First-principles data

Crystal & System & Functional & Remark & Result \\
\hline
amorphous Ga-Zn mixed oxide with a molar Ga-to-Zn ratio of 2:1 & O atom (neighbours Ga at 1.87 Å (which has 4 O), Ga at 1.90 Å (4 O), Ga at 1.91 Å (4 O); 2.51 Å from the defect) at an O vacancy (charge 0; the missing O was bonded to 2 Ga and 1 Zn; nearest metals Ga at 1.6 Å, Zn at 1.8 Å, Ga at 2.3 Å, Ga at 2.5 Å and Zn at 3.4 Å) & r2SCAN ΔSCF & not checked against measurements; a learned potential made the glass & ΔE$_{B}$(O 1s) with respect to the pristine-film O average 0.84 eV \\
OH-terminated α-cristobalite SiO$_{2}$(101) bearing 4.9 single Si–OH groups per square nanometer & O atom (in C6H15O6Si; bonded to C and Si; accepting an H bond from O; one of 3 alike) of the adsorbed product of the step O-Si(OEt)3* + O3 → O-Si(OEt)2(OCHMe-OOOH)* (earlier: Si(OEt)4 binds at O-H and loses OEt as EtOH), at a coverage of 0.61/nm² & HSE06 ΔSCF on r2SCAN+rVV10 geometries & not checked against measurements; the product may have lower forms & ΔBE(O 1s) vs. O bonded to C and Si in TEOS(g) 0.85 eV \\